α-zirconium / PBEsol / resistivity–mean free path product in the basal plane 14.81 10⁻¹⁶ Ω m² / ρλ along the c-axis 9.388 10⁻¹⁶ Ω m²